Compound; Space group; System; Functional; Remark; Result
O; P42/mnm; -; sX-LDA; -; "k (589 nm) 0.000; k (193 nm) 0.000"
Cr3Si-type Mo₃Si; -; +3% biaxial strain in the (001) plane; PBEsol; doubtful: two programs disagree under PBEsol; k (589 nm) 3.539
orthorhombic ordered In₀.₈Al₀.₂P₀.₈Sb₀.₂; Imm2; at 1 GPa; HSE06; doubtful; k (589 nm) 0.249
orthorhombic SnV₂; Cmcm; on the lattice of V2Al; PBEsol; doubtful: two programs disagree under PBEsol; k (589 nm) 3.360